First-principles data

HSE06 hybrid DFT predicts that the Ga_Si-S_C complex in 4H-silicon carbide in P6_3mc (4H polytype, charge 0, spin 1/2, on the hexagonal site of C and the hexagonal site of Si, about C1 symmetry, nucleus: Si with 3 C at 1.83 to 1.84 Å and 1 S at 2.19 Å, with the most spin) (remark: may not be the lowest state of this charge; the cell is far too small for this state; sensitive to the k-mesh; the isotropic part lacks core polarization) has a ²⁹Si principal hyperfine coupling constant (smallest in magnitude) of -12.5 MHz, a ²⁹Si A-tensor principal component of second-largest magnitude of -12.7 MHz and a ²⁹Si principal hyperfine coupling constant of largest magnitude of -52.9 MHz. HSE06 hybrid DFT predicts that the C_Si-Li_i complex in α-quartz silica in P3_221 (charge 0, spin 1/2, about C1 symmetry, nucleus: Si with 4 O at 1.60 to 1.66 Å, 2.69 Å from the atom with the most spin) (remark: the isotropic part lacks core polarization) has a ²⁹Si principal hyperfine coupling constant (smallest in magnitude) of -11.8 MHz, a ²⁹Si A-tensor principal component of second-largest magnitude of -11.9 MHz and a ²⁹Si principal hyperfine coupling constant of largest magnitude of -16.9 MHz. HSE06 hybrid DFT predicts that Au on Si's site next to Te on Si's site in diamond cubic Si in Fd-3m (charge 0, spin 1/2, about Cs symmetry, nucleus: Si with 3 Si at 2.32 to 2.36 Å and 1 Au at 2.37 Å, 2.37 Å from the atom with the most spin, mean of 2 alike) (remark: the isotropic part lacks core polarization) has a ²⁹Si principal hyperfine coupling constant (smallest in magnitude) of -77.0 MHz, a ²⁹Si A-tensor principal component of second-largest magnitude of -78.5 MHz and a ²⁹Si principal hyperfine coupling constant of largest magnitude of -144 MHz. HSE06 hybrid DFT gives the P_Si-V_O complex in zircon-type hafnium silicate (charge 0, spin 1/2, about Cs symmetry, nucleus: Si with 4 O at 1.63 Å, 7.21 Å from the atom with the most spin) (remark: this charge is never the stable one; the isotropic part lacks core polarization) a ²⁹Si principal hyperfine coupling constant (smallest in magnitude) of -10.0 MHz, a ²⁹Si A-tensor principal component of second-largest magnitude of -10.0 MHz and a ²⁹Si principal hyperfine coupling constant of largest magnitude of -11.8 MHz.